DFT results

freestanding HfO2 membrane with (101) faces and 8 cation layers, derived from the polar oIII polymorph (Pca2_1), polar axis along c, each face with 1 extra O in peroxide form per 36 Å² surface cell | one-shot HSE06 on r2SCAN+rVV10 orbitals and geometries (remark: not checked against measurements; it may have no barrier to the lower form; only metastable; the k-mesh can miss a band edge) | ionisation energy (polarization's positive face): 4.85 eV | electron affinity (polarization's positive face): 1.58 eV
PtAl2 [Fm-3m], Ti_Pt center | RPBE on r2SCAN geometries (remark: not checked against measurements) | solution energy (against bulk Ti and bulk Pt): 4.21 eV